Mg₁₄AgIn in P4/mmm | WC | density of states within about 0.4 eV of the Fermi level: 0.417 states/eV per atom
Fe5BrO8 in Pm, close pair | r2SCAN | density of states within about 0.4 eV of the Fermi level: 0.392 states/eV per atom | spin polarisation near the Fermi level: -96.65 % | net spin moment of the cell: 46 μB | largest spin moment on one atom: 3.950 μB
Ti₂TaW₂Mo₄ in C2/m, (001) surface, film 20.1 angstroms in thickness | r2SCAN | work function: 4.58 eV
Mo₈P₅ in Pm, V_Mo[0] (site 5 of 8), Mo-rich limit, 26-atom supercell | HSE06 (remark: doubtful: it includes the strain energy of another functional's geometry) | formation energy: 1.65 eV
GdTe3 in Cmcm | rVV10 | lowest optical phonon at the zone centre (negative if imaginary): 28.58 cm⁻¹
Mg₆GaAl in P4/mmm, V_Al[0], 64 atoms per supercell, pure elements as reference | r2SCAN | formation energy: 0.93 eV
L12 TiAl₃ in Pm3̄m, Ag_Ti, 1 in every 8 substituted | r2SCAN | density of states within about 0.4 eV of the Fermi level: 0.461 states/eV per atom
Ti₅Rh₃ in Im3̄m, V_Rh[0], Rh-rich limit, 32-atom supercell | PBEsol | formation energy: 2.86 eV
hexagonal InGaO₃, Ni_Ga, 1 in every 8 substituted | HSE06 (remark: doubtful) | calculated widest gap near the Fermi level: 1.653 eV; vs measured: undoped InGaO3 (β-Ga2O3 type, C2/m): band gap = 3.3 eV (approximate)
Ca₄In₂O in I4₁/amd, (001) surface, film 20.5 angstroms in thickness | LDA | work function: 3.43 eV
Ag3Cu in R-3m, (11-20) surface, 5.6 Å film | r2SCAN | surface energy: 1.13 J/m²
RbZnAuTe₂ in Cmme | HSE06 | formation energy: -0.67 eV per atom
Li₆AgPdGa₄Al₆ in P6̄2m | PBEsol | formation energy: -0.32 eV per atom
MgAu₂Bi in P4/mmm, (110) surface, film 12.1 angstroms in thickness | LDA (remark: doubtful) | density of states within about 0.2 eV of the Fermi level: 0.331 states/eV per atom
YAuO₂ in R3̄m | PBEsol | volume: 16.2 Å³ per atom
Sr₃RhN₃ in P6₃/m, Srᵢ[0], 28 atoms per supercell, pure elements as reference | TM (remark: doubtful: it includes the strain energy of another functional's geometry) | formation energy: 1.43 eV
Ta₂VFe₃ in R3̄m, W_V, 1 in every 4 substituted | r2SCAN (remark: doubtful) | density of states within about 0.4 eV of the Fermi level: 0.823 states/eV per atom | spin polarisation near the Fermi level: 15.47 % | net spin moment of the cell: 23.01 μB | largest spin moment on one atom: 2.353 μB
Mg3RhPt2 in P-3m1, neutral Pt vacancy (site 2 of 3), 48-atom cell, from the pure elements | rev-vdW-DF2 (remark: doubtful: it includes the strain energy of another functional's geometry) | formation energy: 1.65 eV
Y₂SbTe in P4/mmm, Bi_Sb, 1 in every 8 substituted | PBEsol (remark: doubtful) | density of states within about 0.4 eV of the Fermi level: 0.362 states/eV per atom
Ga₄GeSb₂Se in I4̄2m, Bi_Sb, 1 in every 10 substituted | SCAN+rVV10 | calculated gap between filled and empty levels: 0.000 eV
Be₂Cu₄Sn₂PS₇ in Imm2, pair in the close arrangement | TM (remark: doubtful: it includes the strain energy of another functional's geometry) | interaction energy of the pair (negative for attraction): 0.123 eV
Mg2AgF5 in Cmcm, neutral O interstitial, 48-atom cell | r2SCAN | largest shift of a host atom: 0.454 Å
Mo₆PtGa in Pm3̄, V_Mo[0], supercell of 32 atoms | r2SCAN+D3(BJ)-ATM | density of states within about 0.4 eV of the Fermi level: 0.722 states/eV per atom
Nb₄W₃ in P1, W_Nb[0] (site 2 of 4), supercell of 35 atoms | PBEsol (remark: doubtful: it relaxed to a cell whose proportions differ from the given one's by over 8%) | density of states within about 0.4 eV of the Fermi level: 0.747 states/eV per atom